Calculated properties

ZnSe [F-43m, no. 216], full 60° dislocation, Burgers vector 1/2⟨110⟩, line along ⟨110⟩, glide plane (111), core structure: glide set, with a 5/7 ring and a single period, dipole array with cores 20 Å apart by DFT-r2SCAN (remark: the same calculation in HSE06 missed its lab check) → energy of the highest occupied state above the bulk valence band maximum, taken over both cores, for a bulk band gap of 1.88 eV 1.05 eV, LUMO energy above the bulk valence-band edge, both cores considered, with a bulk bandgap of 1.88 eV 1.23 eV
GaP [F-43m], 90° Shockley partial, Burgers vector 1/6⟨112⟩, line along ⟨110⟩, glide plane (111), core structure: glide set, with the single-period reconstruction, dipole array with cores 19 Å apart by dielectric-dependent r2SCAN hybrid on r2SCAN geometries (remark: the same calculation in HSE06 missed its lab check; the cell has little or no gap, so it may not be converged) → energy of the highest occupied state above the bulk valence band maximum, taken over both cores, for a bulk band gap of 2.35 eV 0.63 eV, LUMO energy above the bulk valence-band edge, both cores considered, with a bulk bandgap of 2.35 eV 1.14 eV
GaAs [F-43m, no. 216], 90-degree Shockley partial, Burgers vector 1/6⟨112⟩, line along ⟨110⟩, glide plane (111), core structure: glide set, with the double-period reconstruction, dipole array with cores 20 Å apart by dielectric-dependent r2SCAN hybrid on r2SCAN geometries (remark: the same calculation in HSE06 missed its lab check) → energy of the highest occupied state above the bulk valence band maximum, taken over both cores, for a bulk band gap of 1.37 eV 0.23 eV, LUMO energy above the bulk valence-band edge, both cores considered, with a bulk bandgap of 1.37 eV 1.19 eV
CdTe [F-43m], 30° Shockley partial, Burgers vector 1/6⟨112⟩, line along ⟨110⟩, glide plane (111), lowest core structure found, dipole array with cores 22 Å apart by HSE06 on r2SCAN geometries (remark: this method missed its lab check) → energy of the highest occupied state above the bulk valence band maximum, taken over both cores, for a bulk band gap of 1.52 eV 0.38 eV, LUMO energy above the bulk valence-band edge, both cores considered, with a bulk bandgap of 1.52 eV 1.46 eV
InP [F-43m], Frank partial of interstitial type, Burgers vector 1/3⟨111⟩, line along ⟨110⟩, fault plane (111), lowest core structure found, dipole array with cores 21 Å apart by HSE06 on r2SCAN geometries (remark: this method missed its lab check; the cell has little or no gap, so it may not be converged) → energy of the highest occupied state above the bulk valence band maximum, taken over both cores, for a bulk band gap of 1.36 eV 0.94 eV, LUMO energy above the bulk valence-band edge, both cores considered, with a bulk bandgap of 1.36 eV 1.17 eV
BAs [F-43m], 90° Shockley partial, Burgers vector 1/6⟨112⟩, line along ⟨110⟩, glide plane (111), core structure: glide set, with the double-period reconstruction, dipole array with cores 17 Å apart by DFT-r2SCAN (remark: the same calculation in HSE06 missed its lab check) → energy of the highest occupied state above the bulk valence band maximum, taken over both cores, for a bulk band gap of 1.4 eV 0.11 eV, LUMO energy above the bulk valence-band edge, both cores considered, with a bulk bandgap of 1.4 eV 0.54 eV
AlAs [F-43m, no. 216], extrinsic Frank partial, 1/3⟨111⟩ partial dislocation, line along ⟨110⟩, fault in the (111) plane, core configuration of lowest energy found, periodic dipoles with 19 Å between cores by HSE06 on r2SCAN geometries (remark: this method missed its lab check; the cell has little or no gap, so it may not be converged) → energy of the highest occupied state above the bulk valence band maximum, taken over both cores, for a bulk band gap of 2.09 eV 1.06 eV, LUMO energy above the bulk valence-band edge, both cores considered, with a bulk bandgap of 2.09 eV 1.31 eV
Ge [Fd-3m, no. 227], 90-degree Shockley partial, Burgers vector 1/6⟨112⟩, line along ⟨110⟩, glide plane (111), core structure: glide set, with the double-period reconstruction, dipole array with cores 20 Å apart by dielectric-dependent r2SCAN hybrid on r2SCAN geometries (remark: the same calculation in HSE06 missed its lab check) → HOMO position above bulk E_v, bulk bandgap 0.59 eV 0.03 eV, energy of the lowest empty state with respect to the top of the bulk valence band, at a bulk energy gap of 0.59 eV 0.46 eV
Si [Fd-3m], perfect 60° dislocation, Burgers vector 1/2⟨110⟩, line along ⟨110⟩, glide plane (111), core structure: glide set, with a 5/7 ring and its core atoms paired along the line, dipole array with cores 18 Å apart by DFT-r2SCAN (remark: the same calculation in HSE06 missed its lab check) → HOMO position above bulk E_v, bulk bandgap 0.77 eV 0.20 eV, energy of the lowest empty state with respect to the top of the bulk valence band, at a bulk energy gap of 0.77 eV 0.34 eV
BN [F-43m, no. 216], extrinsic Frank partial, 1/3⟨111⟩ partial dislocation, line along ⟨110⟩, fault in the (111) plane, core configuration of lowest energy found, periodic dipoles with 12 Å between cores by dielectric-dependent r2SCAN hybrid on r2SCAN geometries (remark: the same calculation in HSE06 missed its lab check; the cell has little or no gap, so it may not be converged) → energy of the highest occupied state above the bulk valence band maximum, taken over both cores, for a bulk band gap of 6.68 eV 2.49 eV, LUMO energy above the bulk valence-band edge, both cores considered, with a bulk bandgap of 6.68 eV 4.26 eV